Calculated properties

r²SCAN gives B6Y [Pm-3m] a reflectivity R(λ = 555 nm) of 15 %, a visible light transmission (VLT) at 10 nm film thickness of 79 %, a difference in reflectivity between polarization directions at a wavelength of 555 nm of 0 points and a plasma frequency anisotropy ωp,mid/ωp,max along the principal axes of 1.
r²SCAN gives CaIn [Pm-3m] a reflectivity R(λ = 555 nm) of 70 %, a visible light transmission (VLT) at 10 nm film thickness of 39 % and a difference in reflectivity between polarization directions at a wavelength of 555 nm of 0 points.
r²SCAN gives HgSr [Pm-3m] a reflectivity R(λ = 555 nm) of 67 %, a visible light transmission (VLT) at 10 nm film thickness of 48 %, a difference in reflectivity between polarization directions at a wavelength of 555 nm of 0 points and a plasma frequency anisotropy ωp,mid/ωp,max along the principal axes of 1.